{"compound": "Sn3MgSSe3", "space_group": "R3m", "method": "PET-OMat-S (machine-learned potential)", "heat of formation [eV/atom]": -0.62}
{"compound": "tetragonal PtNiTi2", "space_group": "P4mm", "method": "SCAN", "remark": "doubtful: it includes the strain energy of another functional's geometry", "heat of formation [eV/atom]": -0.66}